Simulation summary

H-covered Ru(0001) (θ = 1 ML, fcc sites), C atom (in C6H12; bonded to H and 2 C, and to Ru of the surface; C-C 1.49 to 1.53 Å, C-surface Ru 2.17 Å) of reacted 3-hexyne (turned into C6H11 (with H from the slab, on H and Ru)), surface coverage 0.99 nm⁻² by r2SCAN ΔSCF on r2SCAN+rVV10 geometries (remark: its lab check passed, but had no case like this; other products may be lower) => C 1s core-level binding energy relative to E_F (calibrated against one experimental peak) 283.12 eV
amorphous In-Ga-Zn-O (In:Ga:Zn = 3:2:1), Ga atom (bonded to 4 O; 2.91 Å from the defect) at an O vacancy holding one H (charge +1; as H on metal; the missing O was bonded to 2 In and 1 Zn; nearest metals In at 1.9 Å, Zn at 2.3 Å, In at 2.6 Å, Ga at 2.9 Å and Ga at 3.3 Å) by r2SCAN (remark: such values missed their lab check; a learned potential made the glass; includes a lasting rearrangement of the glass) => ⁷¹Ga quadrupole coupling constant (C_Q) -17.8 MHz, EFG asymmetry parameter η 0.67
Mo [Im-3m, #229], isolated 2.9 nm thick (110) slab, slab of 13 atomic layers, ordered H adlayer (7.1 atoms/nm²) on the top surface by r2SCAN => perpendicular offset Δz of H above the highest-lying atom of the film 1.06 angstrom, shortest H–Mo adsorbate–substrate distance 1.95 angstrom
amorphous In-Ga-Zn-O (In:Ga:Zn = 1:1:2), O atom (bonded to 1 In, 1 Ga and 1 Zn at 1.84 to 2.09 Å), quenched structure 1, no defects by r2SCAN (remark: such values missed their lab check; a learned potential made the glass) => electric quadrupole coupling constant C_Q of the O-17 nucleus 5.93 MHz, EFG asymmetry parameter η 0.09
amorphous oxide of In and Ga in the atomic ratio 1:5, Ga atom (bonded to 4 O at 1.82 to 1.88 Å), quenched structure 2, no defects by r2SCAN (remark: such values missed their lab check; a learned potential made the glass) => ⁷¹Ga quadrupole coupling constant (C_Q) -13.4 MHz, EFG asymmetry parameter η 0.50
amorphous Al2O3/amorphous InGaZnO4 heterostructure, model's only O atom bonded to two Al and two Ga in the amorphous Al2O3 in a stack by PBEsol on HSE06 geometries (remark: atoms' shifts narrowly missed their lab check; one small model of the interface; the band offset between the layers probably has the wrong sign) => O 1s initial-state CLS with respect to the average line position in the a-InGaZnO4 interior 0.36 eV
near-interface H interstitial in nitrided SiO2/4H-SiC on the polar faces, Si-face 4H-SiC(0001) with nitrided SiO2, in the amorphous SiO2 3.5 Å from interface 1, coordinated to 1 O at charge +1 and 1 Si at charge -1 by HISS (remark: one site in one model; its depth differs with its charge; the same calculation in HSE06 missed its lab check) => E(+1/-1) − E_V in terms of the 4H-SiC valence band edge 2.73 eV
initially bare amorphous InGaZnO4, after replacing 12.0 O per nm² by S, 1.16 nm² cell by r2SCAN+rVV10 (remark: a rebuilt layer, which a real surface needn't reach; from a provisional projection; one patch of a glass that a learned potential made; the slab may be too thin) => mean ICOHP of the intact Ga–O back bonds before modification, for surface Ga bonded to 1 S of the added atoms -5.70 eV, bond-averaged ICOHP for intact back bonds from surface Ga with 1 added S to neighboring O, after modification -5.70 eV
a free-standing (001) film of 6 cation layers cut from monoclinic (P21/c) HfO2, with 1 × (O added as a peroxide) on each face per 26 Å² cell by r2SCAN+rVV10 (remark: not checked against measurements) => surface excess stress parallel to the cell edge of length 5.09 Å (positive values indicate tension) 2.24 N/m, diagonal component of the surface stress tensor perpendicular to the 5.09 Å lattice vector (tension taken as positive) 2.20 N/m, shear surface stress abs(f_12) (axis 1 along the 5.09 Å lattice vector) 1.26 N/m
clean TiN(100), C atom (in C3H8N; bonded to 3 H and C) of the adsorbed product of the step Hf(NEtMe)4 → Hf(NEtMe)3* + NEtMe*, surface coverage 0.86 nm⁻² by PBEsol ΔSCF on r2SCAN+rVV10 geometries (remark: not checked against measurements; the product may have lower forms; the hole is probably overscreened in this small cell) => core-level C 1s binding-energy shift (relative to C bonded to 3 H and C in gaseous Hf(NEtMe)4, after adding the adsorbate-free surface's work function) -1.51 eV
monoclinic HfO2(010) sandwiched between W(110) electrodes with 5.6 additional O atoms/nm², O atom (bonded to 3 W at 2.21 to 2.40 Å and 2 Hf at 2.29 to 2.36 Å; 1.5 Å into the monoclinic HfO2(010) from the electrode's outer plane) in a stack by PBEsol ΔSCF on r2SCAN geometries (remark: atoms' shifts narrowly missed their lab check; one small model of the interface; the oxide's binding energies are probably too high) => O 1s core-level binding energy referenced to E_F and calibrated against one experimental peak 531.40 eV
Ge [Fd-3m], in shear on (110) along [001], other stresses relaxed by r2SCAN => Ge–Ge distance for the most elongated Ge–Ge neighbor pair under 17.5% shear strain 2.596 angstrom, Ge–Ge distance for the most elongated Ge–Ge neighbor pair under 21% shear strain 2.634 angstrom, Ge–Ge distance for the most elongated Ge–Ge neighbor pair under 24.5% shear strain 2.667 angstrom, Ge–Ge distance for the most elongated Ge–Ge neighbor pair under 28% shear strain 2.717 angstrom, Ge–Ge distance for the most elongated Ge–Ge neighbor pair under 31.5% shear strain 2.768 angstrom
gaseous RuBr2(CO)4, name: dibromotetracarbonylruthenium by ωB97M-V//ωB97X-D3(BJ) => RMS orbital radius r_rms of the additional electron in the fragmented negative ion 1.9 angstrom
wurtzite GaN [P63mc], Pt on Ga's site, neutral, 3 unpaired electrons, 1e20 defects/cm³ by r2SCAN + T-matrix and Boltzmann transport (remark: this method missed its lab check; leaves out scattering by the defect's spin or reorientation) => average phonon-defect relaxation rate 1/τ at 1 THz, mass mismatch only 0.17 ns⁻¹, average phonon-defect relaxation rate 1/τ at 1.5 THz, mass mismatch only 1.1 ns⁻¹, average phonon-defect relaxation rate 1/τ at 2 THz, mass mismatch only 5.0 ns⁻¹, average phonon-defect relaxation rate 1/τ at 3 THz, mass mismatch only 100 ns⁻¹, average phonon-defect relaxation rate 1/τ at 4 THz, mass mismatch only 75 ns⁻¹, average phonon-defect relaxation rate 1/τ at 6 THz, mass mismatch only 33 ns⁻¹
3C-SiC [F-43m, #216], chlorine replacing carbon, charge-state-specific ground-state geometry by HSE06 (remark: not checked against measurements) => thermodynamic transition level ε(+2/+1) relative to the valence band maximum at a hydrostatic volumetric strain of -1.5% 1.884 eV, thermodynamic transition level ε(+2/+1) relative to the valence band maximum at a hydrostatic volumetric strain of +1.5% 1.876 eV, defect level E(+2/+1) − E_v, (001) biaxial strain of -2% 1.789 eV, defect level E(+2/+1) − E_v, (001) biaxial strain of +2% 1.706 eV, Fermi level above E_V at which the stable charge state changes between +2 and +1, at -1% strain under uniaxial stress along [110] 1.810 eV, Fermi level above E_V at which the stable charge state changes between +2 and +1, at +1% strain under uniaxial stress along [110] 1.834 eV
wurtzite-type GaN with zinc substituted on 4.17% and silicon on 4.17% of the cation sites, stress-free, Ga44Zn2Si2N48 SQS supercell, one configuration, monodomain by r2SCAN (remark: not checked against measurements) => elastic constant C11 360 GPa, elastic constant C12 132 GPa, elastic constant C13 95 GPa, elastic constant C33 399 GPa, elastic constant C44 97 GPa
Al(CH3) adsorbed on Cu(111) by rev-vdW-DF2 => net atoms-in-molecules (AIM) charge of the adsorbate 0.97 e, ΔΦ upon adsorption (1 adsorbate per 0.9 nm²) -0.46 eV, wavenumber of the stiffest harmonic adsorbate mode 3018 1/cm
MgSiO3 in non-crystalline form, reaction Mg-O + HF → Mg-F + H-O of one molecule with one Mg-O bond, at one 1.86 Å bond picked for a low transition state, with the attacked Mg bonded to 5 O, and the leaving O to 1 Si and 1 Mg at an angle of 148° to the bond, before the molecule comes by r2SCAN+rVV10 (remark: a learned potential made the glass) => Bader charge on Mg at the site of attack 1.70 e, partial charge (Bader) on the leaving O -1.60 e
VAl3 [I4/mmm, #139], vanadium atoms randomly occupying aluminum lattice sites, D022 structure, 6.2 per 100 lattice sites, or 8% of the Al sites, begun with parallel moments, atoms at rest, averaged over directions by PBEsol + Kubo-Greenwood (remark: not checked against measurements; unreliable and perhaps mostly an artifact, as the method gives even the perfect crystal a sizable resistivity; the host has few or slow carriers, so it may be off severalfold) => residual resistivity ρ_↑ of the spin channel parallel to the initial magnetic moments 690 μΩ-cm, residual resistivity ρ_↓ of the spin channel antiparallel to the initial magnetic moments 700 μΩ-cm
neutral Br atom interacting with a neutral Tc atom in vacuum, most stable electronic state found, E = 0 for the dissociated atoms by scalar-relativistic CCSD(T) (remark: not checked against measurements) => pair potential V(r) at r = 1.6 Å 10.79 eV, pair potential V(r) at r = 1.8 Å 2.157 eV, pair potential V(r) at r = 2 Å -1.395 eV
(101) surface of α-cristobalite SiO2 with a single-silanol density of 4.9 nm⁻², N atom (in C6H18N3O3Sn; bonded to 2 C and Sn; accepting an H bond from O; one of 3 alike) of the adsorbed product of the step O-Sn(NMe2)3* + O3 → O-Sn(NMe2)2(NMeCH2-OOOH)* (earlier: Sn(NMe2)4 binds at O-H and loses NMe2 as HNMe2), surface coverage 0.61 nm⁻² by PBEsol ΔSCF on r2SCAN+rVV10 geometries (remark: its lab check passed, but had no case like this; the product may have lower forms) => BE(N 1s) relative to E_vac of the surface prior to adsorption (single-line experimental calibration) 404.70 eV
CuAu-type GaInAs2, diffusion of interstitial hafnium, an ordered alloy, path: the lowest for long-range travel within one plane, charge +2 by HSE06 (remark: not checked against measurements) => barrier height for migration 1.17 eV
amorphous oxide of Ga and Zn in the atomic ratio 2:1, O atom (bonded to 4 Ga; 3.21 Å from the defect) at interstitial H (charge +1; as a hydroxyl; nearest metals Ga at 2.4 Å, Zn at 2.5 Å, Zn at 2.5 Å, Ga at 2.7 Å and Ga at 2.8 Å) by r2SCAN (remark: such values missed their lab check; a learned potential made the glass) => electric quadrupole coupling constant C_Q of the O-17 nucleus 3.48 MHz, EFG asymmetry parameter η 0.51
wurtzite Al0.67Sc0.33N with Ga on 16.7% of the cation sites, (0001) film at +1% biaxial strain, one quasi-random Al24Sc16Ga8N48 cell, uniform polarization reversal through the layered hexagonal structure by HSE06 on r2SCAN+rVV10 geometries => calculated E_gap (at the transition state) 2.7 eV
bare Si(100) slab with buckled Si–Si dimers in p(2×2) periodicity, reaction SiHCl3 → SiHCl2* + Cl*, 1.18 nm² surface unit cell by optB88-vdW//r2SCAN+rVV10 (remark: r2SCAN+rVV10 missed its lab check on barriers; a lower path may exist) => activation barrier relative to the adsorbed state 0.24 eV, transition-state energy relative to the separated reactants -0.30 eV
polar orthorhombic (Pca21) HfO2 with Ce on 6.25% of the cation sites, (001) layer under equibiaxial strain of -3%, one Hf30Ce2O64 special quasi-random cell, domain-wall-free switching with interchange of spacer and polar sublayers by r2SCAN+rVV10 => mean distance moved by the anions relative to the cations 0.595 angstrom, effective anion charge averaged over the switching path -2.05 e
L12 Ga3Sc [Pm-3m, #221] by TASK (remark: not checked against measurements) => product of bulk resistivity and electron mean free path, ρ₀λ, for constant mean free path 9.44 ×10⁻¹⁶ Ω m²
neutral K atom interacting with a neutral Sn atom in vacuum, most stable electronic state found, E = 0 for the dissociated atoms by scalar-relativistic PBE0 (remark: not checked against measurements) => pair potential V(r) at r = 1.2 Å 75.08 eV, pair potential V(r) at r = 1.3 Å 52.08 eV, pair potential V(r) at r = 1.4 Å 36.13 eV, pair potential V(r) at r = 1.5 Å 25.13 eV, pair potential V(r) at r = 1.6 Å 17.57 eV, pair potential V(r) at r = 1.8 Å 8.747 eV
vapor-phase ligand metathesis of SiH3N(CH3)2 with SiH2Cl2 giving SiH3Cl and SiH2ClN(CH3)2 by r2SCAN-D4//ωB97X-D3(BJ) (remark: not checked against measurements) => enthalpy of activation at 298 K (singlet pathway, from separated reactants) 35.6 kJ/mol
solid In2(tmeda)(Me)6, molecular crystal, P21/c symmetry, primitive-cell Z = 2, hypothetical structure with the Ga analogue as template by r2SCAN+rVV10//rev-vdW-DF2 (remark: the same calculation in rev-vdW-DF2 missed its lab check on differences between like compounds; the real compound may be bridged, and far less volatile) => magnitude of the static lattice energy (vibrations neglected) 129.0 kJ/mol, subl. enthalpy (298 K) 122.3 kJ/mol
vapor-phase ligand metathesis of SiCl4 with BH3 giving SiHCl3 and BH2Cl by transition-state theory with Eckart tunneling on PW6B95-D3(BJ)//ωB97X-D3(BJ) (remark: not checked against measurements) => log10(k_∞/cm³ molecule⁻¹ s⁻¹) at 100 °C -19.8, log10(k_∞/cm³ molecule⁻¹ s⁻¹) at 200 °C -18.3, log10(k_∞/cm³ molecule⁻¹ s⁻¹) at 300 °C -17.3, log10(k_∞/cm³ molecule⁻¹ s⁻¹) at 400 °C -16.6
gas-phase dissociation nBuSH⁻ (in loosely held pieces) → nPr + CH2SH⁻, parent molecule: 1-butanethiol by ωB97M-V//ωB97X-D3(BJ) (remark: not checked against measurements; the ion is at best metastable) => dissociation energy (T = 0 K) 2.34 eV